Simulation summary

1. interstitial C at the Σ7 (321)[-111] symmetric tilt grain boundary in CsCl-type NiAl, 3.26 solute atoms/nm²: r2SCAN smallest distance between an carbon atom and any nickel atom 1.97 Å, smallest distance between an carbon atom and any aluminum atom 2.16 Å, net atomic charge of the C solute from Bader analysis -2.17 e, increase in normal expansion over the pure, solute-free grain boundary 0.07 Å